Compound & System & Functional & Remark & ¹³⁹La isotropic hyperfine coupling constant [MHz] & b(¹³⁹La) (A∥ = a$_{iso}$ + 2b) [MHz] \\
\hline
A-type La$_2$O$_3$ & $\mathrm{Ge_{La}}$-$\mathrm{O_{i}}$, charge +2, spin 1/2, about C1 symmetry, nucleus: La with 7 O at 2.34 to 2.81 Å, 4.78 Å from the atom with the most spin & r²SCAN on HSE06 geometries & the isotropic part lacks core polarization & 10.4 & 2.29 \\